Simulation summary

*CH3OH → *CH2OH + *H over Mo(321) / RPBE//rev-vdW-DF2 / activation barrier from the adsorbed reactant: 0.83 eV / energy of the transition state relative to the gas-phase reactant: 0.38 eV
NH2(ads) on Ir(111), supercell area of 1.03 nm² / r2SCAN+rVV10//rev-vdW-DF2 / mean formation energy per adsorbate (1.0 per nm², against NH3(g) and H2(g)): -0.61 eV / mean formation energy per adsorbate (3.9 per nm², against NH3(g) and H2(g)): -0.46 eV / mean formation energy per adsorbate (5.8 per nm², against NH3(g) and H2(g)): -0.37 eV / mean formation energy per adsorbate (7.8 per nm², against NH3(g) and H2(g)): -0.31 eV / mean formation energy per adsorbate (9.7 per nm², against NH3(g) and H2(g)): -0.19 eV / mean formation energy per adsorbate (11.6 per nm², against NH3(g) and H2(g)): -0.15 eV
quartz-type GeO2, oxygen-site nitrogen (N_O), charge 0, spin 1/2, about C1 symmetry, nucleus: O with 2 Ge at 1.74 to 1.75 Å, 2.89 Å from the atom with the most spin / PBEsol on HSE06 geometries / isotropic ¹⁷O hyperfine coupling a: -3.97 MHz / axial ¹⁷O hyperfine coupling b (A∥ = a + 2b): -5.97 MHz / quadrupole coupling eQVzz/h of ¹⁷O: -7.18 MHz / net spin on the atom (in its Voronoi cell): 0.034 electrons
adsorbate-free Nb(110), surface Nb atom (bonded to 14 Nb; 2.2 Å below the surface's top heavy atom; one of 16 alike) / PBEsol ΔSCF on r2SCAN+rVV10 geometries (remark: its lab check passed, but had no case like this) / core-level Nb 3d5/2 binding energy (from the Fermi level, calibrated to one measured line): 202.35 eV / core-level Nb 3d5/2 binding-energy shift (relative to the substrate's own line): 0.08 eV